Calculated properties

Compound; System; Method; Remark; Result
β-Si3N4(0001) with 6.0 NH2 and 6.0 NH per nm²; band of the N-H stretch of hydrogen-bonded NH2 bonded to Hf and Si (one mode per cell) at the reacting site before the step N-H* + N-HfCl3* → (N)2HfCl2* + HCl (earlier: HfCl4 binds at N-H and loses Cl as HCl), 1.5 nm² cell; rev-vdW-DF2; -; average length of the stretching bonds 1.036 angstrom
a-SiO2 terminated by OH at an areal density of 4.1 nm⁻²; band of the Si-O stretch of OH bonded to Hf and Si (one mode per cell) at the reacting site before the step O-H* + O-Hf(OMe)3* → (O)2Hf(OMe)2* + MeOH (earlier: Hf(OMe)4 monomer binds at O-H and loses OMe as MeOH), in-plane cell area of 1.5 nm²; rev-vdW-DF2; one small patch, and a learned potential made the glass; average length of the stretching bonds 1.670 angstrom
bare molybdenum (110) substrate; band of the C-H stretch of CH bonded to two C and N (2 modes per cell) at the reacting site after the step SiH3(NiPr2) → SiH3* + NiPr2*, in-plane cell area of 1.1 nm²; DFT-PBEsol; the product may have lower forms; average length of the stretching bonds 1.141 angstrom
a-InGaZnO4 terminated by OH at an areal density of 6.9 nm⁻²; band of the antisymmetric C-H stretch of CH3 bonded to C (4 modes per cell) at the reacting site before the step O-AlMe(OiPr)* + H2O → O-Al(OH)(OiPr)* + CH4 (earlier: AlMe2(OiPr) monomer binds at O-H and loses Me as CH4), in-plane cell area of 1.2 nm²; DFT-PBEsol; one small patch, and a learned potential made the glass; average length of the stretching bonds 1.104 angstrom
hydroxylated monoclinic HfO2(-111) slab carrying 2.3 bridging and 2.3 terminal OH groups per square nanometer; "band of the symmetric Ru-C stretch of CH bonded to two C and Ru (mixed with the bend of OH bonded to Hf and Ru; one mode per cell) at the reacting site after the step O-H* + Ru(EtCp)(dmpd) → O-Ru(EtCp)* + Hdmpd (dmpd = 2,4-dimethylpentadienyl), in-plane cell area of 1.3 nm²"; r2SCAN+rVV10; the product may have lower forms; "average length of the stretching bonds 2.130 angstrom; longitudinal Cartesian force constant between the bonded atoms 7.6 eV/Å²; band composition (share of the assigned motion) 39 %"
AlN(10-10), with one NH2 on each top Al and one H on each top N; band of the symmetric N-H stretch of hydrogen-bonded NH2 bonded to Al (2 modes per cell) at the reacting site after the step N-H* + N-Hf(NH2)3* → (N)2Hf(NH2)2* + NH3 (earlier: HfCl4 binds at N-H and loses Cl as HCl, then NH3 replaces the grafted group's Cl with NH2, releasing HCl (three times)), 0.9 nm² cell; rev-vdW-DF2; the product may have lower forms; average length of the stretching bonds 1.023 angstrom
Ru(0001) surface with a (2×2) overlayer of O in hcp hollows at 0.25 ML coverage; "band of the C-C stretch of CH bonded to two C and Ru (mixed with the bend of CH bonded to two C and Ru; the highest in wavenumber of 3 such; 3 modes per cell) at the reacting site after the step RuCp2 → C10H9Ru* + H* (RuCp2 dissociates at a C-H bond of a ring), in-plane cell area of 1.0 nm²"; r2SCAN+rVV10; the product may have lower forms; "average length of the stretching bonds 1.429 angstrom; longitudinal Cartesian force constant between the bonded atoms 27.7 eV/Å²; band composition (share of the assigned motion) 71 %"
otherwise clean Si(111)-2×2 with adatoms; band of the Si-H stretch of SiH bonded to four Si (one mode per cell) at the reacting site before the step H* + H* → H2(g) (at an adatom and the nearest rest atom (Si-H and Ge-H)), in-plane cell area of 1.5 nm²; r2SCAN+rVV10; -; "average length of the stretching bonds 1.497 angstrom; longitudinal Cartesian force constant between the bonded atoms 15.9 eV/Å²"
bare GaN(10-10); band of the antisymmetric C-H stretch of CH3 bonded to N (4 modes per cell) at the reacting site after the step SiMe3(NMe2) → SiMe3* + NMe2*, in-plane cell area of 1.0 nm²; r2SCAN+rVV10; the product may have lower forms; "average length of the stretching bonds 1.101 angstrom; longitudinal Cartesian force constant between the bonded atoms 27.1 eV/Å²"
ZnS(110) (B3 structure) with a partially dissociated H2S layer (1:1 with surface Zn, one-third present as SH + H); band of the S-H stretch of weakly hydrogen-bonded SH bonded to three Zn (one mode per cell) at the reacting site before the step S-H* + HfCl4 → S-HfCl3* + HCl, in-plane cell area of 1.2 nm²; r2SCAN+rVV10; -; "average length of the stretching bonds 1.351 angstrom; longitudinal Cartesian force constant between the bonded atoms 23.2 eV/Å²; d(H···S) 2.73 angstrom"